{"compound": "NbWS3Se", "system": "neutral sulfur antisite on the selenium site (S_Se) in a sheet, 36-atom supercell", "method": "DFT (PBEsol)", "electronic DOS in a window of about ±0.4 eV centered on the Fermi energy [states/eV per atom]": 0.454}
{"compound": "YInSe3", "space_group": "P2_1/m", "system": "(0 1 0)-oriented surface, slab thickness = 14.5 Å", "method": "HSE06 hybrid DFT", "remark": "doubtful: the cells may differ in a second way, such as a distortion that only some of them made, so their differences needn't come from the stated change", "theoretical minimum direct band gap [eV]": 2.583}
{"compound": "NiGe (nickel germanide)", "space_group": "P4/nmm", "system": "(0 0 1)-oriented surface, slab thickness = 19.2 Å", "method": "HSEsol+SOC", "work function φ [eV]": 4.74}
{"compound": "Nb5WC3", "space_group": "P3m1", "system": "neutral Nb-on-W antisite, 36-atom cell", "method": "SOGGA11", "electronic DOS in a window of about ±0.4 eV centered on the Fermi energy [states/eV per atom]": 0.457}
{"compound": "ordered Cd0.6Zn0.4S0.4Se0.6", "space_group": "R3m", "system": "(11-20)-oriented surface, slab thickness = 6.1 Å", "method": "HSEsol", "theoretical E_gap [eV]": 2.61}
{"compound": "Ta2RuSi2", "space_group": "C2/m", "system": "(100) surface, 8.6 Å film", "method": "r2SCAN meta-GGA", "γ_surf [J/m^2]": 2.38}
{"compound": "Ti3Ta2NbRu6", "space_group": "P4mm", "system": "Mo substituting for Ta (site 2 of 2), 1 in 4", "method": "DFT (PBEsol)", "electronic DOS in a window of about ±0.4 eV centered on the Fermi energy [states/eV per atom]": 0.799}
{"compound": "MoNi5", "space_group": "Cmmm", "system": "(1 0 0)-oriented surface, slab thickness = 5.3 Å", "method": "SCAN+rVV10", "work function φ [eV]": 4.84}
{"compound": "Hf3Si2", "space_group": "P4/mbm", "system": "iridium replacing silicon (Ir_Si), 1 out of 12", "method": "r²SCAN+D3(BJ)", "electronic DOS in a window of about ±0.4 eV centered on the Fermi energy [states/eV per atom]": 0.635}
{"compound": "Ba2Zn2O2SeTe", "space_group": "P3m1", "system": "(11-20) surface, 10.5 Å film", "method": "r²SCAN+D3(BJ)-ATM", "theoretical minimum direct band gap [eV]": 2.454}
{"compound": "SrMgSe2", "space_group": "R-3m", "method": "r²SCAN+SOC", "theoretical E_gap [eV]": 2.73}
{"compound": "RhPdBi4", "space_group": "P4/mmm", "system": "(1 0 1)-oriented surface, slab thickness = 3.9 Å", "method": "r²SCAN+SOC", "theoretical E_gap [eV]": 0.00}
{"compound": "Y2Zr2O7", "space_group": "C2/m", "system": "(010) surface, 14.1 Å film", "method": "HSE06 hybrid DFT", "γ_surf [J/m^2]": 1.27}
{"compound": "IrNi3B2", "space_group": "C2/m", "method": "HSE06 hybrid DFT", "theoretical E_gap [eV]": 0.00}
{"compound": "Sn2OFBr", "space_group": "Cmme", "method": "HSE06 hybrid DFT", "theoretical minimum direct band gap [eV]": 2.707}
{"compound": "RuAgSn4", "space_group": "Fmmm", "method": "rMS-RPBEl", "electronic DOS in a window of about ±0.4 eV centered on the Fermi energy [states/eV per atom]": 0.373}
{"compound": "LuSc5IrO12", "space_group": "P1", "method": "r2SCAN meta-GGA", "net magnetic moment μ [μ_B/atom]": 0.16}
{"compound": "Ti3MoC4", "space_group": "R-3m", "system": "(11-20)-oriented surface, slab thickness = 7.6 Å", "method": "HSE06 hybrid DFT", "theoretical E_gap [eV]": 0.00}
{"compound": "CsBF4 (cesium fluoroborate)", "space_group": "Pnma", "experiment": "formation enthalpy = -1887.8 kJ/mol (298 K)", "method": "DFT-LDA", "remark": "doubtful: it includes the strain energy of another functional's geometry", "formation energy [eV/atom]": -3.20}
{"compound": "Zr2Pt3Si4", "space_group": "Cmce", "system": "(1 1 0)-oriented surface, slab thickness = 10.1 Å", "method": "DFT-LDA", "work function φ [eV]": 4.62}
{"compound": "Cs2I3BrF2", "space_group": "I4mm", "method": "HSE06 hybrid DFT", "cell volume per atom [Å³/atom]": 39.4}
{"compound": "CuGaGe", "space_group": "F-43m", "system": "(110) surface, 4.1 Å film", "method": "DFT-LDA", "remark": "doubtful", "electronic DOS in a window of about ±0.2 eV centered on the Fermi energy [states/eV per atom]": 0.457}
{"compound": "Sr4CaS5", "space_group": "I4/mmm", "method": "HISS", "remark": "doubtful", "average electron effective mass [m₀]": 0.41}
{"compound": "Sc3AlO", "space_group": "Pm-3m", "system": "gallium replacing aluminum (Ga_Al), 1 out of 8", "method": "HSE06 hybrid DFT", "ΔE_sub [eV]": -0.32}
{"compound": "Ag2Sn3Se8", "space_group": "C2/m", "system": "(1 0 0)-oriented surface, slab thickness = 12.5 Å", "method": "r²SCAN+rVV10", "work function φ [eV]": 5.90}
{"compound": "Hg3S2Se", "space_group": "Cm", "system": "gallium replacing mercury (Ga_Hg) (next to 3 S and 1 Se), 1 out of 18", "method": "r2SCAN meta-GGA", "theoretical HOMO-LUMO energy gap ΔEHL [eV]": 0.000}
{"compound": "MnRu3", "space_group": "Pmmn", "system": "(1 0 0)-oriented surface, slab thickness = 8.3 Å", "method": "r2SCAN meta-GGA", "remark": "doubtful", "γ_surf [J/m^2]": 1.66}
{"compound": "Sr2CoReO6", "space_group": "P2_1/c", "method": "r²SCAN+rVV10", "remark": "not the ground state", "maximum spin magnetic moment on a single atom [Bohr magnetons]": 2.572}
{"compound": "BeH2", "space_group": "I-42d", "system": "(110) surface, 5.6 Å film", "method": "DFT (PBEsol)", "electron affinity [eV]": 3.69}
{"compound": "Pt3PdNi2Si6", "space_group": "Pmm2", "method": "HSE06 hybrid DFT", "theoretical E_gap [eV]": 0.00}
{"compound": "SrMg2Pt", "space_group": "R3m", "method": "DFT (PBEsol)", "electronic DOS in a window of about ±0.2 eV centered on the Fermi energy [states/eV per atom]": 0.551, "average electron speed at the Fermi level [10⁵ m/s]": 5.825, "shear modulus (VRH average) [GPa]": 16.05, "modulus of elasticity (Hill average) [GPa]": 42.62, "c11 [GPa]": 79.49, "c12 [GPa]": 47.22}
{"compound": "CaAg2Zn2", "space_group": "I4/mmm", "system": "(1 0 0)-oriented surface, slab thickness = 6.3 Å", "method": "r²SCAN+D3(BJ)", "electronic DOS in a window of about ±0.2 eV centered on the Fermi energy [states/eV per atom]": 0.367}